| formula | symmetry | system | theory | remark | result |
|---|---|---|---|---|---|
| Ag₂CdS₃SeSi | No. 8 | electron transport | HSE06 + SOC | - | Seebeck coefficient at 900 K and a carrier concentration of 1e+18 cm⁻³ -439 μV K⁻¹; Seebeck coefficient at 900 K and a carrier concentration of 1e+19 cm⁻³ -246 μV K⁻¹; Seebeck coefficient at 900 K and a carrier concentration of 1e+20 cm⁻³ -92 μV K⁻¹ |
| Ca5(BO3)3F | Cm | electrons | r2SCAN + SOC | - | Seebeck coefficient at 900 K and a carrier concentration of 1e+18 cm⁻³ -573 μV K⁻¹; Seebeck coefficient at 900 K and a carrier concentration of 1e+19 cm⁻³ -376 μV K⁻¹; Seebeck coefficient at 900 K and a carrier concentration of 1e+20 cm⁻³ -188 μV K⁻¹; Seebeck coefficient at 900 K and a carrier concentration of 1e+21 cm⁻³ -48 μV K⁻¹ |
| BaO₆PdSe₂ | No. 15 | electron transport | r2SCAN + SOC | - | Seebeck coefficient at 900 K and a carrier concentration of 1e+18 cm⁻³ -797 μV K⁻¹; Seebeck coefficient at 900 K and a carrier concentration of 1e+19 cm⁻³ -598 μV K⁻¹; Seebeck coefficient at 900 K and a carrier concentration of 1e+20 cm⁻³ -400 μV K⁻¹; Seebeck coefficient at 900 K and a carrier concentration of 1e+21 cm⁻³ -196 μV K⁻¹ |
| Mo3Te2S4 | P3m1 | electrons | r2SCAN + SOC | The undoped crystal's own electrons and holes change the coefficient by 10 μV/K or more up to 10²⁰ per cm³ at 300 K, up to 10²⁰ at 600 K and up to 10²¹ at 900 K, and the second set's often at heavier doping and lower temperature too. Those values, of which some even have their sign reversed, hang on the overlap, and on giving electrons and holes the same relaxation time. r2SCAN can close a real gap. HSE06 gives these bands no gap | Seebeck coefficient at 900 K and a carrier concentration of 1e+18 cm⁻³ -9 μV K⁻¹; Seebeck coefficient at 900 K and a carrier concentration of 1e+19 cm⁻³ -10 μV K⁻¹; Seebeck coefficient at 900 K and a carrier concentration of 1e+20 cm⁻³ -18 μV K⁻¹; Seebeck coefficient at 900 K and a carrier concentration of 1e+21 cm⁻³ -54 μV K⁻¹ |
| Na2ZrSe3 | C2/m | electrons | HSE06 + SOC | - | Seebeck coefficient at 900 K and a carrier concentration of 1e+18 cm⁻³ -729 μV K⁻¹; Seebeck coefficient at 900 K and a carrier concentration of 1e+19 cm⁻³ -531 μV K⁻¹; Seebeck coefficient at 900 K and a carrier concentration of 1e+20 cm⁻³ -336 μV K⁻¹; Seebeck coefficient at 900 K and a carrier concentration of 1e+21 cm⁻³ -157 μV K⁻¹ |
| O₄RhScZn | No. 74 | hole transport | HSE06 + SOC | - | Seebeck coefficient at 900 K and a carrier concentration of 1e+18 cm⁻³ 766 μV K⁻¹; Seebeck coefficient at 900 K and a carrier concentration of 1e+19 cm⁻³ 568 μV K⁻¹; Seebeck coefficient at 900 K and a carrier concentration of 1e+20 cm⁻³ 371 μV K⁻¹; Seebeck coefficient at 900 K and a carrier concentration of 1e+21 cm⁻³ 188 μV K⁻¹ |
| NdRuAsO | P4/nmm | electrons | r2SCAN + SOC | The undoped crystal's own electrons and holes change the coefficient by 10 μV/K or more up to 10²¹ per cm³ at 300 K, up to 10²¹ at 600 K and up to 10²¹ at 900 K, and the second set's often at heavier doping and lower temperature too. Those values, of which some even have their sign reversed, hang on the overlap, and on giving electrons and holes the same relaxation time. r2SCAN can close a real gap. In the DFT code and without spin-orbit coupling, HSE06 gives these bands no gap | Seebeck coefficient at 900 K and a carrier concentration of 1e+18 cm⁻³ 5 μV K⁻¹; Seebeck coefficient at 900 K and a carrier concentration of 1e+19 cm⁻³ 5 μV K⁻¹; Seebeck coefficient at 900 K and a carrier concentration of 1e+20 cm⁻³ 5 μV K⁻¹; Seebeck coefficient at 900 K and a carrier concentration of 1e+21 cm⁻³ 5 μV K⁻¹ |
| CaGeSe₂ | No. 6 | electron transport | HSE06 + SOC | - | Seebeck coefficient at 900 K and a carrier concentration of 1e+18 cm⁻³ -531 μV K⁻¹; Seebeck coefficient at 900 K and a carrier concentration of 1e+19 cm⁻³ -339 μV K⁻¹; Seebeck coefficient at 900 K and a carrier concentration of 1e+20 cm⁻³ -165 μV K⁻¹ |
| U2SiO8·2H2O | Fddd | holes | HSE06 + SOC | - | Seebeck coefficient at 900 K and a carrier concentration of 1e+18 cm⁻³ 717 μV K⁻¹; Seebeck coefficient at 900 K and a carrier concentration of 1e+19 cm⁻³ 519 μV K⁻¹; Seebeck coefficient at 900 K and a carrier concentration of 1e+20 cm⁻³ 322 μV K⁻¹; Seebeck coefficient at 900 K and a carrier concentration of 1e+21 cm⁻³ 128 μV K⁻¹ |
| MgAgAs-type ErNiSb | - | electron transport | r2SCAN + SOC | The undoped crystal's own electrons and holes change the coefficient by 10 μV/K or more up to 10¹⁹ per cm³ at 600 K and up to 10²⁰ at 900 K, and the second set's often at heavier doping and lower temperature too. Those values, of which some even have their sign reversed, hang on the gap, and on giving electrons and holes the same relaxation time. In the DFT code and without spin-orbit coupling, HSE06 gives these bands a gap of 0.42 eV | Seebeck coefficient at 900 K and a carrier concentration of 1e+18 cm⁻³ 22 μV K⁻¹; Seebeck coefficient at 900 K and a carrier concentration of 1e+19 cm⁻³ -50 μV K⁻¹; Seebeck coefficient at 900 K and a carrier concentration of 1e+20 cm⁻³ -287 μV K⁻¹; Seebeck coefficient at 900 K and a carrier concentration of 1e+21 cm⁻³ -146 μV K⁻¹ |
| AsIrP | No. 14 | electron transport | r2SCAN + SOC | The undoped crystal's own electrons and holes change the coefficient by 10 μV/K or more up to 10¹⁸ per cm³ at 900 K, and the second set's often at heavier doping and lower temperature too. Those values hang on the gap, and on giving electrons and holes the same relaxation time. r2SCAN usually makes a gap too narrow. HSE06 gives these bands a gap of 1.30 eV | Seebeck coefficient at 900 K and a carrier concentration of 1e+18 cm⁻³ -264 μV K⁻¹; Seebeck coefficient at 900 K and a carrier concentration of 1e+19 cm⁻³ -481 μV K⁻¹; Seebeck coefficient at 900 K and a carrier concentration of 1e+20 cm⁻³ -298 μV K⁻¹; Seebeck coefficient at 900 K and a carrier concentration of 1e+21 cm⁻³ -153 μV K⁻¹ |
| BaBi₂F₈ | No. 12 | hole transport | r2SCAN + SOC | - | Seebeck coefficient at 900 K and a carrier concentration of 1e+18 cm⁻³ 741 μV K⁻¹; Seebeck coefficient at 900 K and a carrier concentration of 1e+19 cm⁻³ 543 μV K⁻¹; Seebeck coefficient at 900 K and a carrier concentration of 1e+20 cm⁻³ 345 μV K⁻¹; Seebeck coefficient at 900 K and a carrier concentration of 1e+21 cm⁻³ 151 μV K⁻¹ |
| KMo3S3 | P63/m | electrons | HSE06 + SOC | - | Seebeck coefficient at 900 K and a carrier concentration of 1e+18 cm⁻³ -2 μV K⁻¹; Seebeck coefficient at 900 K and a carrier concentration of 1e+19 cm⁻³ -2 μV K⁻¹; Seebeck coefficient at 900 K and a carrier concentration of 1e+20 cm⁻³ -2 μV K⁻¹ |
| holmium oxysulfate | No. 15 | electron transport | r2SCAN + SOC | - | Seebeck coefficient at 900 K and a carrier concentration of 1e+18 cm⁻³ -664 μV K⁻¹; Seebeck coefficient at 900 K and a carrier concentration of 1e+19 cm⁻³ -466 μV K⁻¹; Seebeck coefficient at 900 K and a carrier concentration of 1e+20 cm⁻³ -272 μV K⁻¹; Seebeck coefficient at 900 K and a carrier concentration of 1e+21 cm⁻³ -97 μV K⁻¹ |
| Ca₄Se₅Sr | No. 12 | electron transport | HSE06 + SOC | - | Seebeck coefficient at 900 K and a carrier concentration of 1e+18 cm⁻³ -630 μV K⁻¹; Seebeck coefficient at 900 K and a carrier concentration of 1e+19 cm⁻³ -432 μV K⁻¹; Seebeck coefficient at 900 K and a carrier concentration of 1e+20 cm⁻³ -239 μV K⁻¹; Seebeck coefficient at 900 K and a carrier concentration of 1e+21 cm⁻³ -77 μV K⁻¹ |
| LaO₆ScTe | No. 163 | electron transport | r2SCAN + SOC | - | Seebeck coefficient at 900 K and a carrier concentration of 1e+18 cm⁻³ -772 μV K⁻¹; Seebeck coefficient at 900 K and a carrier concentration of 1e+19 cm⁻³ -574 μV K⁻¹; Seebeck coefficient at 900 K and a carrier concentration of 1e+20 cm⁻³ -378 μV K⁻¹; Seebeck coefficient at 900 K and a carrier concentration of 1e+21 cm⁻³ -193 μV K⁻¹ |
| Ba₂N₂O₁₁Ti₆ | No. 8 | hole transport | HSE06 + SOC | - | Seebeck coefficient at 900 K and a carrier concentration of 1e+18 cm⁻³ 756 μV K⁻¹; Seebeck coefficient at 900 K and a carrier concentration of 1e+19 cm⁻³ 558 μV K⁻¹; Seebeck coefficient at 900 K and a carrier concentration of 1e+20 cm⁻³ 359 μV K⁻¹; Seebeck coefficient at 900 K and a carrier concentration of 1e+21 cm⁻³ 157 μV K⁻¹ |
| LaB2O4Cl | P-1 | holes | r2SCAN + SOC | - | Seebeck coefficient at 900 K and a carrier concentration of 1e+18 cm⁻³ 762 μV K⁻¹; Seebeck coefficient at 900 K and a carrier concentration of 1e+19 cm⁻³ 563 μV K⁻¹; Seebeck coefficient at 900 K and a carrier concentration of 1e+20 cm⁻³ 365 μV K⁻¹; Seebeck coefficient at 900 K and a carrier concentration of 1e+21 cm⁻³ 163 μV K⁻¹ |
| BaO₁₁P₂Ta₂ | No. 166 | hole transport | HSE06 + SOC | - | Seebeck coefficient at 900 K and a carrier concentration of 1e+18 cm⁻³ 822 μV K⁻¹; Seebeck coefficient at 900 K and a carrier concentration of 1e+19 cm⁻³ 624 μV K⁻¹; Seebeck coefficient at 900 K and a carrier concentration of 1e+20 cm⁻³ 426 μV K⁻¹; Seebeck coefficient at 900 K and a carrier concentration of 1e+21 cm⁻³ 226 μV K⁻¹ |
| F₃ISn₂ | No. 63 | hole transport | r2SCAN + SOC | - | Seebeck coefficient at 900 K and a carrier concentration of 1e+18 cm⁻³ 704 μV K⁻¹; Seebeck coefficient at 900 K and a carrier concentration of 1e+19 cm⁻³ 506 μV K⁻¹; Seebeck coefficient at 900 K and a carrier concentration of 1e+20 cm⁻³ 318 μV K⁻¹; Seebeck coefficient at 900 K and a carrier concentration of 1e+21 cm⁻³ 169 μV K⁻¹ |
| CsNaTe | No. 129 | electron transport | r2SCAN + SOC | - | Seebeck coefficient at 900 K and a carrier concentration of 1e+18 cm⁻³ -513 μV K⁻¹; Seebeck coefficient at 900 K and a carrier concentration of 1e+19 cm⁻³ -321 μV K⁻¹; Seebeck coefficient at 900 K and a carrier concentration of 1e+20 cm⁻³ -169 μV K⁻¹ |
| Ag2GeSeS2 | Cmc21 | holes | HSE06 + SOC | - | Seebeck coefficient at 900 K and a carrier concentration of 1e+18 cm⁻³ 732 μV K⁻¹; Seebeck coefficient at 900 K and a carrier concentration of 1e+19 cm⁻³ 534 μV K⁻¹; Seebeck coefficient at 900 K and a carrier concentration of 1e+20 cm⁻³ 338 μV K⁻¹; Seebeck coefficient at 900 K and a carrier concentration of 1e+21 cm⁻³ 156 μV K⁻¹ |
| MgTe₄Zn₃ | No. 121 | hole transport | r2SCAN + SOC | - | Seebeck coefficient at 900 K and a carrier concentration of 1e+18 cm⁻³ 632 μV K⁻¹; Seebeck coefficient at 900 K and a carrier concentration of 1e+19 cm⁻³ 435 μV K⁻¹; Seebeck coefficient at 900 K and a carrier concentration of 1e+20 cm⁻³ 244 μV K⁻¹; Seebeck coefficient at 900 K and a carrier concentration of 1e+21 cm⁻³ 96 μV K⁻¹ |
| silicon ditelluride | No. 122 | electron transport | HSE06 + SOC | - | Seebeck coefficient at 900 K and a carrier concentration of 1e+18 cm⁻³ -607 μV K⁻¹; Seebeck coefficient at 900 K and a carrier concentration of 1e+19 cm⁻³ -410 μV K⁻¹; Seebeck coefficient at 900 K and a carrier concentration of 1e+20 cm⁻³ -220 μV K⁻¹; Seebeck coefficient at 900 K and a carrier concentration of 1e+21 cm⁻³ -78 μV K⁻¹ |
| CaF₁₀Sr₄ | No. 87 | hole transport | r2SCAN + SOC | - | Seebeck coefficient at 900 K and a carrier concentration of 1e+18 cm⁻³ 943 μV K⁻¹; Seebeck coefficient at 900 K and a carrier concentration of 1e+19 cm⁻³ 745 μV K⁻¹; Seebeck coefficient at 900 K and a carrier concentration of 1e+20 cm⁻³ 547 μV K⁻¹; Seebeck coefficient at 900 K and a carrier concentration of 1e+21 cm⁻³ 351 μV K⁻¹ |
| CRh₃Sc | No. 221 | electron transport | HSE06 + SOC | - | Seebeck coefficient at 900 K and a carrier concentration of 1e+18 cm⁻³ 61 μV K⁻¹; Seebeck coefficient at 900 K and a carrier concentration of 1e+19 cm⁻³ 57 μV K⁻¹; Seebeck coefficient at 900 K and a carrier concentration of 1e+20 cm⁻³ 20 μV K⁻¹; Seebeck coefficient at 900 K and a carrier concentration of 1e+21 cm⁻³ -99 μV K⁻¹ |
| zinc phosphorus triselenide | No. 148 | hole transport | HSE06 + SOC | - | Seebeck coefficient at 900 K and a carrier concentration of 1e+18 cm⁻³ 707 μV K⁻¹; Seebeck coefficient at 900 K and a carrier concentration of 1e+19 cm⁻³ 509 μV K⁻¹; Seebeck coefficient at 900 K and a carrier concentration of 1e+20 cm⁻³ 312 μV K⁻¹; Seebeck coefficient at 900 K and a carrier concentration of 1e+21 cm⁻³ 126 μV K⁻¹ |
| α-zinc pyrovanadate | No. 15 | electron transport | r2SCAN + SOC | - | Seebeck coefficient at 900 K and a carrier concentration of 1e+18 cm⁻³ -781 μV K⁻¹; Seebeck coefficient at 900 K and a carrier concentration of 1e+19 cm⁻³ -583 μV K⁻¹; Seebeck coefficient at 900 K and a carrier concentration of 1e+20 cm⁻³ -384 μV K⁻¹; Seebeck coefficient at 900 K and a carrier concentration of 1e+21 cm⁻³ -185 μV K⁻¹ |
| La₂Li₂Si₃ | No. 63 | electron transport | r2SCAN + SOC | The undoped crystal's own electrons and holes change the coefficient by 10 μV/K or more up to 10²⁰ per cm³ at 300 K, up to 10²¹ at 600 K and up to 10²¹ at 900 K, and the second set's often at heavier doping and lower temperature too. Those values hang on the overlap, and on giving electrons and holes the same relaxation time. r2SCAN can close a real gap. HSE06 gives these bands no gap | Seebeck coefficient at 900 K and a carrier concentration of 1e+18 cm⁻³ -12 μV K⁻¹; Seebeck coefficient at 900 K and a carrier concentration of 1e+19 cm⁻³ -13 μV K⁻¹; Seebeck coefficient at 900 K and a carrier concentration of 1e+20 cm⁻³ -17 μV K⁻¹; Seebeck coefficient at 900 K and a carrier concentration of 1e+21 cm⁻³ -37 μV K⁻¹ |
| AsCdGePSn | No. 1 | electron transport | r2SCAN + SOC | The undoped crystal's own electrons and holes change the coefficient by 10 μV/K or more up to 10²⁰ per cm³ at 300 K, up to 10²⁰ at 600 K and up to 10²⁰ at 900 K, and the second set's often at heavier doping and lower temperature too. Those values hang on the overlap, and on giving electrons and holes the same relaxation time. r2SCAN can close a real gap. HSE06 gives these bands a gap of 0.04 eV | Seebeck coefficient at 900 K and a carrier concentration of 1e+18 cm⁻³ -37 μV K⁻¹; Seebeck coefficient at 900 K and a carrier concentration of 1e+19 cm⁻³ -42 μV K⁻¹; Seebeck coefficient at 900 K and a carrier concentration of 1e+20 cm⁻³ -86 μV K⁻¹; Seebeck coefficient at 900 K and a carrier concentration of 1e+21 cm⁻³ -82 μV K⁻¹ |
| CaO₄Sr₃ | No. 65 | hole transport | r2SCAN + SOC | - | Seebeck coefficient at 900 K and a carrier concentration of 1e+18 cm⁻³ 881 μV K⁻¹; Seebeck coefficient at 900 K and a carrier concentration of 1e+19 cm⁻³ 683 μV K⁻¹; Seebeck coefficient at 900 K and a carrier concentration of 1e+20 cm⁻³ 485 μV K⁻¹; Seebeck coefficient at 900 K and a carrier concentration of 1e+21 cm⁻³ 290 μV K⁻¹ |
| cadmium(II) oxide | No. 156 | hole transport | r2SCAN + SOC | The undoped crystal's own electrons and holes change the coefficient by 10 μV/K or more up to 10¹⁹ per cm³ at 300 K, up to 10²⁰ at 600 K and up to 10²⁰ at 900 K, and the second set's often at heavier doping and lower temperature too. Those values, of which some even have their sign reversed, hang on the gap, and on giving electrons and holes the same relaxation time. r2SCAN usually makes a gap too narrow. HSE06 gives these bands a gap of 1.04 eV | Seebeck coefficient at 900 K and a carrier concentration of 1e+18 cm⁻³ -98 μV K⁻¹; Seebeck coefficient at 900 K and a carrier concentration of 1e+19 cm⁻³ -87 μV K⁻¹; Seebeck coefficient at 900 K and a carrier concentration of 1e+20 cm⁻³ 131 μV K⁻¹; Seebeck coefficient at 900 K and a carrier concentration of 1e+21 cm⁻³ 207 μV K⁻¹ |